Computed values

Compound; Space group; Functional; ρ [g/cc]; Decomposition energy (negative if stable) [meV per atom]
Ni₁₁Mn₂O₁₃; P1̄; r2SCAN+U; 6.54; 10